- reaction Al(N(CH3)2)2(CH3)* → Al(N(CH3)2)2* + CH3* on Al-terminated Al3Ta(110): rev-vdW-DF2 length of the breaking Al-C bond in the transition state 3.77 angstrom, magnitude of the imaginary vibrational wavenumber at the saddle point, slab kept rigid 149 cm⁻¹, ZPVE correction to the forward barrier height -0.07 eV
- reaction Al(C2H5)2(dmap)* → Al(C2H5)(dmap)* + C2H5* on Al/Ni-terminated NiAl(110), dmap: 1-dimethylamino-2-propoxide: rev-vdW-DF2 length of the breaking Al-C bond in the transition state 2.76 angstrom, magnitude of the imaginary vibrational wavenumber at the saddle point, slab kept rigid 64 cm⁻¹, q_Bader(ads) at the TS -0.40 e, ZPVE correction to the forward barrier height 0.00 eV